[r2SCAN+rVV10//rev-vdW-DF2] the reaction SiH2I* → SiH2* + I* on Ni/Si-terminated NiSi(010) (axes b < a < c) (remark: not checked against measurements): energy change of the surface reaction, each species adsorbed on its own = -1.07 eV
[RPBE//rev-vdW-DF2] reaction Al(CH3CH(CH2)CH3)(dmap)* → Al(dmap)* + CH3CH(CH2)CH3* on Al-terminated θ-CuAl2(001), dmap: 1-dimethylamino-2-propoxide (remark: this method puts whole depositions too far uphill): energy change of the surface reaction, each species adsorbed on its own = 0.10 eV
[optB88-vdW//rev-vdW-DF2] elementary step SiH₃SiHSiH₃* + * → SiH₃SiH* + SiH₃* on Si-terminated CoSi₂(111) (remark: not checked against measurements; a bond is so stretched that an adsorbate may be little more than its pieces): energy change of the surface reaction, each species adsorbed on its own = -0.37 eV
[rev-vdW-DF2] SiI₂CH₂CHCH₂* → CH₂CHCH₂* + SiI₂* on Ni-terminated δ-Ni₂Si(100) (b < a < c) (remark: not checked against measurements; a bond is so stretched that an adsorbate may be little more than its pieces): energy change of the surface reaction, each species adsorbed on its own = 0.18 eV
[r2SCAN+rVV10] H-covered Si(001)-2×1, reaction H* + H* → H2(g) (recombinative desorption) at facing atoms of two dimer rows (Si-H and Ge-H), 2.36 nm² surface cell (remark: not checked against measurements): overall reaction energy, products separated = 2.06 eV
[r2SCAN+rVV10//rev-vdW-DF2] CH₂NH₂* dissociation into CH₂* + NH₂* on the nitrogen-terminated (101̄1) surface of ε-TaN (remark: not checked against measurements): energy change of the surface reaction, each species adsorbed on its own = -1.44 eV
[r2SCAN+rVV10//rev-vdW-DF2] reaction HCHO* → CH2* + O* on Si-terminated ZrSi2(021) (axes c < a < b) (remark: not checked against measurements): energy change of the surface reaction, each species adsorbed on its own = -1.53 eV
[rev-vdW-DF2] *CH₃CH(CH₃)OH → *CH₃CH(CH₃)O + *H over Rh(111) (remark: not checked against measurements): energy change of the surface reaction, each species adsorbed on its own = -0.29 eV
[HSE06-D3(BJ)//r2SCAN+rVV10 with a CCSD(T) cluster correction] Si(100)-(2×1), with one H on each dimer atom, reaction Si-H* + SnCl4 → Si-Cl* + SnHCl3, 1.18 nm² cell (remark: not checked against measurements): final-state energy with products adsorbed, relative to reactants at infinite separation = -0.60 eV, net reaction energy with reactants and products at infinite separation = -0.21 eV, gaseous product desorption energy = 0.39 eV
[optB88-vdW//rev-vdW-DF2] *CH₃CHCH₂ → *CH₃CCH₂ + *H on RuAl(100) (Al-terminated) (remark: not checked against measurements): energy change of the surface reaction, each species adsorbed on its own = 0.41 eV
[optB88-vdW//rev-vdW-DF2] reaction Ti(N(CH3)2)(NH2)(Cp)* + H* → Ti(NH2)(Cp)* + HN(CH3)2* on N/Ti-terminated TiN(100) (remark: this method puts whole depositions too far uphill): energy change of the surface reaction, each species adsorbed on its own = 0.46 eV
[optB88-vdW//rev-vdW-DF2] reaction chain-C6* → CCCC* + C2* on Si-terminated IrSi(011) (axes b < a < c), chain-C6: a chain of bare carbon atoms (remark: not checked against measurements): energy change of the surface reaction, each species adsorbed on its own = 0.66 eV
[r2SCAN+rVV10//rev-vdW-DF2] *CHCHCCCH₂CHC → *CCHCH₂CCCHC + *H over Ir(111) (remark: not checked against measurements): energy change of the surface reaction, each species adsorbed on its own = 0.19 eV
[HSE06-D3(BJ)//r2SCAN+rVV10] a-Al₂O₃ with a surface OH coverage of 7.2 per nm², reaction nPrCOOH → C4H7O2* + H* (nPrCOOH = butanoic acid), 1.11 nm² supercell (remark: not checked against measurements; one patch of a glass that a learned potential made; other bonds change too; the slab has a lower form): final-state energy with products adsorbed, relative to reactants at infinite separation = -1.69 eV
[rev-vdW-DF2] surface reaction CH₂NH₂* → CH₂* + NH₂* on the Si termination of HfSi(210) indexed with b < c < a (remark: not checked against measurements): energy change of the surface reaction, each species adsorbed on its own = -0.77 eV
[ωB97M-V//r2SCAN+rVV10] a-SiO₂ with a surface OH coverage of 4.1 per nm², reaction Mo(CO)6 → Mo(CO)5* + CO, 1.45 nm² supercell (remark: not checked against measurements; one patch of a glass that a learned potential made; the slab has a lower form): final-state energy with products adsorbed, relative to reactants at infinite separation = -0.06 eV, net reaction energy with reactants and products at infinite separation = 0.05 eV, gaseous product desorption energy = 0.11 eV